Computed values

compound; system; method; remark; Ir 4f7/2 core-level binding energy (CLBE, Fermi-level reference, aligned to one measured peak) [eV]; Ir 4f7/2 binding energy shift relative to the substrate peak [eV]
Ir(111) (clean surface); "surface Ir atom (bonded to 9 Ir, and to Al of the adsorbate; level with the adsorbate-free surface's top heavy atom) beside intact adsorbed AlCl3, adsorbate coverage of 0.98 per nm²"; PBEsol ΔSCF on r²SCAN+rVV10 geometries; its lab check passed, but had no case like this; 60.33; -0.48